Calculated properties

DFT (PBE) gives an intermetallic TaZrCu(1 0 0) slab (space group I4mm) (film thickness 4.3 Å) (remark: doubtful: it includes the strain energy of another functional's geometry) a surface energy of 2.24 J/m².
DFT (PBEsol) predicts that a neutral vacant Ta site in rocksalt TaC (32-atom supercell, Ta-rich conditions) (remark: doubtful) has an E<sub>form</sub> of 4.61 eV.
DFT (PBE) predicts that the (11-20) surface of Si2GeSn (space group P3m1) (6.2 Å film, hydrogen-capped) has an E<sub>surf</sub> with the bulk solid and H<sub>2</sub> molecules as reference states of 0.202 J/m².
DFT (PBE) predicts that the (11-20) surface of yttrium gold germanide YAuGe (space group P6<sub>3</sub>mc) (film thickness 8.9 Å) has an electron work function of 3.83 eV.
DFT (PBE) gives the (1 1 0) surface of zirconium silicide ZrSi<sub>2</sub> (space group Fddd) (film thickness 6.6 Å) an electron work function of 3.88 eV. When ZrSi2 (Cmcm) is measured, the work function is 3.8 eV (298 K).
HSE06@PBE gives w-BN (space group P63mc) a theoretical electronic band gap of 6.57 eV. In the lab, BN (phase not stated) shows a band gap of 6.4 eV (300 K, indirect).
HSE06@PBE gives the (11-20) surface of aluminum oxide Al<sub>2</sub>O<sub>3</sub> (space group R3m) (film thickness 4.5 Å) an electron affinity χ of 3.02 eV. Experimentally, Al2O3 (amorphous) has an electron affinity of 3 eV.
PBE+D4 gives a SrCaSbI(1 1 0) slab (space group P4/mmm) (film thickness 6.6 Å) a valence band maximum below the vacuum level of 3.95 eV.